[HSE06@PBE] zinc blende magnesium selenide, (110) slab, 6.3 Å slab: IP = 6.53 eV
[WC] BiSbSeTe2, Sb(Bi) (q = 0) in a sheet, 35-atom host supercell: IP = 5.23 eV
[HSE06@PBE] Cs2ClBr in R-3m, (10-10) slab, 8.9 Å slab: IP = 6.07 eV
[LDA] indium antimonide, (110) slab, 11.4 Å slab: IP = 4.70 eV; vs experiment: ionisation energy 4.77 eV (single crystal, (110) face, 300 K, p-type, 5e14 cm-3, photoelectric emission)
[AM05] β-Si3N4 in P63/m, (0001) surface, 7.3 Å film: IP = 5.65 eV
[HSE06] Ga4Te2SeS, sheet (remark: doubtful): IP = 6.02 eV
[GGA-PBE] WMoS4, sheet: IP = 5.73 eV
[r²SCAN+D4] indium fluoride in R-3c, (11-20) slab, 13.5 Å slab: IP = 10.05 eV